At the G0W0@ωB97X-D3(BJ)//ωB97X-D3(BJ) level, gaseous MgCpPh (name: (cyclopentadienyl)(phenyl)magnesium) (remark: not checked against measurements) shows a binding energy of occupied level 2 (counted from the highest, with levels of like energy grouped) of 9.1 eV, a binding energy of occupied level 3 (counted from the highest, with levels of like energy grouped) of 9.1 eV, a binding energy of occupied level 4 (counted from the highest, with levels of like energy grouped) of 11.6 eV, a binding energy of occupied level 5 (counted from the highest, with levels of like energy grouped) of 12.0 eV, a binding energy of occupied level 6 (counted from the highest, with levels of like energy grouped) of 13.0 eV and a binding energy of occupied level 7 (counted from the highest, with levels of like energy grouped) of 13.3 eV.
At the G0W0@ωB97X-D3(BJ)//ωB97X-D3(BJ) level, gaseous TeCl(OMe) (name: chloro(methoxo)tellurium) (remark: not checked against measurements) shows a binding energy of occupied level 2 (counted from the highest, with levels of like energy grouped) of 11.1 eV, a binding energy of occupied level 3 (counted from the highest, with levels of like energy grouped) of 11.5 eV, a binding energy of occupied level 4 (counted from the highest, with levels of like energy grouped) of 12.2 eV, a binding energy of occupied level 5 (counted from the highest, with levels of like energy grouped) of 12.5 eV, a binding energy of occupied level 6 (counted from the highest, with levels of like energy grouped) of 13.1 eV and a binding energy of occupied level 7 (counted from the highest, with levels of like energy grouped) of 15.4 eV.
According to G0W0@ωB97X-D3(BJ)//ωB97X-D3(BJ), gaseous InF3(C2H4) (name: (ethylene)trifluoroindium) (remark: not checked against measurements) has a binding energy of occupied level 2 (counted from the highest, with levels of like energy grouped) of 13.4 eV, a binding energy of occupied level 3 (counted from the highest, with levels of like energy grouped) of 13.7 eV, a binding energy of occupied level 4 (counted from the highest, with levels of like energy grouped) of 14.3 eV, a binding energy of occupied level 5 (counted from the highest, with levels of like energy grouped) of 14.5 eV, a binding energy of occupied level 6 (counted from the highest, with levels of like energy grouped) of 15.0 eV and a binding energy of occupied level 7 (counted from the highest, with levels of like energy grouped) of 16.1 eV.
According to G0W0@ωB97X-D3(BJ)//ωB97X-D3(BJ), gaseous SnCl3(OSiMe3) (name: trichloro(trimethylsiloxo)tin) (remark: not checked against measurements) has a binding energy of occupied level 2 (counted from the highest, with levels of like energy grouped) of 12.2 eV, a binding energy of occupied level 3 (counted from the highest, with levels of like energy grouped) of 12.5 eV, a binding energy of occupied level 4 (counted from the highest, with levels of like energy grouped) of 12.7 eV, a binding energy of occupied level 5 (counted from the highest, with levels of like energy grouped) of 13.8 eV, a binding energy of occupied level 6 (counted from the highest, with levels of like energy grouped) of 14.0 eV and a binding energy of occupied level 7 (counted from the highest, with levels of like energy grouped) of 14.0 eV.
At the G0W0@ωB97X-D3(BJ)//ωB97X-D3(BJ) level, gaseous InMeF(dmp) (name: (3-dimethylaminopropyl)fluoro(methyl)indium) (remark: not checked against measurements) shows a binding energy of occupied level 2 (counted from the highest, with levels of like energy grouped) of 9.8 eV, a binding energy of occupied level 3 (counted from the highest, with levels of like energy grouped) of 10.9 eV, a binding energy of occupied level 4 (counted from the highest, with levels of like energy grouped) of 11.7 eV, a binding energy of occupied level 5 (counted from the highest, with levels of like energy grouped) of 12.2 eV, a binding energy of occupied level 6 (counted from the highest, with levels of like energy grouped) of 12.4 eV and a binding energy of occupied level 7 (counted from the highest, with levels of like energy grouped) of 13.0 eV.
At the G0W0@ωB97X-D3(BJ)//ωB97X-D3(BJ) level, gaseous InEt2(hmds) (name: (bis(trimethylsilyl)amido)diethylindium (INCA-1)) (remark: not checked against measurements) shows a binding energy of occupied level 2 (counted from the highest, with levels of like energy grouped) of 9.2 eV, a binding energy of occupied level 3 (counted from the highest, with levels of like energy grouped) of 9.2 eV, a binding energy of occupied level 4 (counted from the highest, with levels of like energy grouped) of 10.6 eV, a binding energy of occupied level 5 (counted from the highest, with levels of like energy grouped) of 11.0 eV, a binding energy of occupied level 6 (counted from the highest, with levels of like energy grouped) of 11.2 eV and a binding energy of occupied level 7 (counted from the highest, with levels of like energy grouped) of 11.5 eV.
At the G0W0@ωB97X-D3(BJ)//ωB97X-D3(BJ) level, gaseous ZnMe(NC4H8) (name: methyl(pyrrolidino)zinc) (remark: not checked against measurements) shows a binding energy of occupied level 2 (counted from the highest, with levels of like energy grouped) of 10.2 eV, a binding energy of occupied level 3 (counted from the highest, with levels of like energy grouped) of 11.4 eV, a binding energy of occupied level 4 (counted from the highest, with levels of like energy grouped) of 11.5 eV, a binding energy of occupied level 5 (counted from the highest, with levels of like energy grouped) of 11.9 eV, a binding energy of occupied level 6 (counted from the highest, with levels of like energy grouped) of 12.1 eV and a binding energy of occupied level 7 (counted from the highest, with levels of like energy grouped) of 12.7 eV.
According to G0W0@ωB97X-D3(BJ)//ωB97X-D3(BJ), gaseous SnH3Ph (name: trihydrido(phenyl)tin) (remark: not checked against measurements) has a binding energy of occupied level 2 (counted from the highest, with levels of like energy grouped) of 10.5 eV, a binding energy of occupied level 3 (counted from the highest, with levels of like energy grouped) of 11.7 eV, a binding energy of occupied level 4 (counted from the highest, with levels of like energy grouped) of 12.3 eV, a binding energy of occupied level 5 (counted from the highest, with levels of like energy grouped) of 12.7 eV, a binding energy of occupied level 6 (counted from the highest, with levels of like energy grouped) of 13.5 eV and a binding energy of occupied level 7 (counted from the highest, with levels of like energy grouped) of 14.5 eV.